Q: What does r²SCAN+rVV10 give for the band of the Ge-Si stretch of Si bonded to three C and Ge (mixed with the motion of the slab's own bonds; one mode per cell) at the reacting site after the step Ge-H* + SiMe3(NMe2) → Ge-SiMe3* + HNMe2 on H-terminated Ge(100)-(2×1) (one H per dimer atom) (supercell cross-section 1.3 nm²) (remark: the product may have lower forms)?
A: The harmonic vibrational wavenumber ν̃ is 344 cm^-1 and the harmonic wavenumber after deuteration (H → D) is 323 cm^-1.

Q: What does r²SCAN+rVV10 give for La-doped m-ZrO2 (P21/c), 6.25 cat% La, with 1.56% compensating O vacancies (unstressed, disorder represented by a single Zr30La2O63 quasirandom cell)?
A: The theoretical density is 5.874 g/cm³ and the effective frequency of the polar lattice vibrations is 333 cm^-1.

Q: What does DFT (r2SCAN) give for a Bi_Si center in low quartz (SiO2) (lowest-energy configuration for each charge state) (remark: not checked against measurements)?
A: The Ω_rel at q = 0 is 21.5 Å³.

Q: What does a mean-field microkinetic model on optB88-vdW//rev-vdW-DF2 (worse than guessing on published processes) give for thermal ABC-type ALD of NiAl (A = Ni(CH2CHCH2)2, B = AlCl3, C = H2) on Al/Ni-terminated NiAl(110) (doses: 10 Pa for 2 s then 100 Pa for 10 s then 100 Pa for 10 s, with 5 s purges) (remark: this model missed its lab check; growth from the precursor alone may be false; the model has no sink for the precursor's carbon, so any that stays limits growth; no growth of NiAl, with solid C favoured; that may be false, as this functional puts deposition too far uphill)?
A: The net Al growth per cycle at 100 °C is 0.00 atoms/nm² and the net Ni growth per cycle at 100 °C is 0.00 atoms/nm².

Q: What does ωB97M-V/SMD//B3LYP-D4 give for Si-Si bond cleavage in SiH2(OH)-SiH2SiH3 (a cluster model of silicon) by HF in aqueous solution (1 M etchant, 3 more waters treated explicitly, associative channel) (remark: this method missed its lab check)?
A: The electronic energy of the reactant complex relative to the isolated reactants is -31.3 kJ mol⁻¹, the E_elec rel. to isolated reactants (TS1, Si-F formation/H transfer) is -3.2 kJ mol⁻¹, the electronic energy of the first intermediate (adduct) relative to the separated reactants is -12.6 kJ mol⁻¹, the relative electronic energy of TS2 (Si–Si scission, separated reactants = 0) is 23.9 kJ mol⁻¹, the ΔE_elec of INT2 (bond broken, new group on the center) vs. separated reactants is 6.9 kJ mol⁻¹ and the third-step (H transfer) transition-state electronic energy relative to the reactants at infinite separation is 10.1 kJ mol⁻¹.

Q: What does CCSD(T)//PBE0-D3(BJ) give for the gas-phase reaction Zr(OMe)4(OMe2) → Zr(OMe)4 + Me2O (remark: not checked against measurements)?
A: The BDE at 298 K is 48.2 kJ mol⁻¹.

Q: What does DFT (r2SCAN) give for an O atom (bonded to 1 Ga and 2 Zn; 3.45 Å from the defect) at an O vacancy holding one H (charge +1; as H on metal; the missing O was bonded to 2 Ga and 2 Zn; nearest metals Ga at 1.8 Å, Zn at 2.0 Å, Ga at 2.5 Å, Zn at 2.7 Å and Zn at 2.9 Å) in a-GaZnO (Ga:Zn = 1:1) (remark: not checked against measurements; a learned potential made the glass; without the cell's charged background, about 0.2 eV higher per unit of positive charge; with the core hole its sign may differ)?
A: The initial-state O 1s core-level binding energy shift relative to the O average in the defect-free film is -0.32 eV and the initial-state contribution to the O 1s binding energy shift, referenced to the same atom with no defect present is -0.16 eV.

Q: What does DD-r²SCAN give for a Si_N center in wurtzite GaN (total magnetization (μB): 1 for q = +2, 2 for q = +1, metastable minimum for q = +2) (remark: one charge is never the lowest (negative U); the same atoms are lower as another defect; such values missed their lab check)?
A: The Franck–Condon relaxation energy in charge state +2 after a vertical transition from charge state +1 is 0.46 eV, the mean number of phonons emitted (Huang–Rhys factor) on relaxing in charge state +2 from the charge +1 geometry is 12, the ħω_eff, charge state q = +2, along the +2/+1 configuration coordinate is 30 meV, the Franck–Condon relaxation energy in charge state +1 after a vertical transition from charge state +2 is 0.56 eV, the mean number of phonons emitted (Huang–Rhys factor) on relaxing in charge state +1 from the charge +2 geometry is 13 and the ħω_eff, charge state q = +1, along the +2/+1 configuration coordinate is 37 meV.

Task: estimate the DD-PBE0 on HSE06 geometries result for Si on Hf's site next to interstitial O in monoclinic HfO2 (space group P21/c) (charge -1, spin 1/2, about C1 symmetry, nucleus: Hf with 7 O at 2.04 to 2.27 Å, 2.14 Å from the atom with the most spin) (remark: this charge is never the stable one; the isotropic part lacks core polarization).
Answer: isotropic hyperfine coupling constant of ¹⁷⁷Hf -8.61 MHz and axial hyperfine constant b of hafnium-177 with A∥ = a + 2b -0.53 MHz

Task: estimate the ωB97M-V//ωB97X-D3(BJ) result for the gas-phase DEA reaction SiCl(NH2)3 + e⁻ → Si(NH2)3⁻ + Cl (remark: not checked against measurements).
Answer: 0 K thermochemical limit for the reaction 4.39 eV

Task: estimate the transition-state theory on rev-vdW-DF2//r²SCAN+rVV10 result for the reaction Ru(EtCp)2 → C14H17Ru* + H* (by C-H scission; Ru(EtCp)2 = bis(ethylcyclopentadienyl)ruthenium) at a full inhibitor layer of ethanol (bound by EtOH → C2H5O* + ½ H2; 5.9 per nm²) on bare Mo(110) surface (supercell area 1.54 nm², p_gas = 10 Pa) (remark: not checked against measurements; an unconfirmed saddle; assumes that the H is carried off; with estimated vibrations).
Answer: log10 of the net turnover frequency in s⁻¹ at 150 °C, neglecting competing reactions -8.6, log10 of the net turnover frequency in s⁻¹ at 250 °C, neglecting competing reactions -7.3 and log10 of the net turnover frequency in s⁻¹ at 350 °C, neglecting competing reactions -6.3

Q: What does HSE06 on r²SCAN geometries give for an O atom (bonded to 2 In and 1 Ga; 3.77 Å from the defect) at interstitial H (charge +1; as a hydroxyl; nearest metals Ga at 2.4 Å, Zn at 2.5 Å, In at 2.7 Å, Ga at 2.8 Å and In at 3.1 Å) in amorphous InGaZnO4 (remark: such values missed their lab check; a learned potential made the glass; the sign means little, as η is near 1)?
A: The ¹⁷O quadrupole coupling C_Q (eQV_zz/h) is 4.20 MHz.